Computed values

When a film with its surfaces parallel to the (0001) planes of MnCr2 (about 12 Å thick ({111} on the underlying cubic axes), with W for the outermost Cr) is calculated with DFT-r2SCAN (remark: doubtful), the net spin moment is 0.30 μB per atom. We ran DFT-PBEsol on the Ga3NbTi4(101) surface (#140) (9.0 Å film) and found that its net spin moment is 0.13 μB per atom. When IrNi5 (P-62m) is calculated with DFT-HSE06, the net spin moment is 0.80 μB per atom. We ran DFT-PBEsol on Cu4Ni4Rh (#139) and found that its net spin moment is 0.07 μB per atom. We ran HSE06+D3(BJ) on a 2D slab of V2PtSe6 (#12) (2 layers) and found that its net spin moment is 0.23 μB per atom. When AlCuDy (#189) is calculated with PBEsol+SOC, the net spin moment is 1.59 μB per atom. Experiment gives AlCuDy (P-62m) a saturation moment per atom of 2.89 μB (Fe2P type, printed per rare-earth atom). When the NiPt2Co2Fe5(110) surface (#99) (5.7 Å film) is calculated with DFT-r2SCAN, the net spin moment is 2.06 μB per atom. We ran DFT-HSE06 on IrFe3 (#59) and found that its net spin moment is 2.43 μB per atom.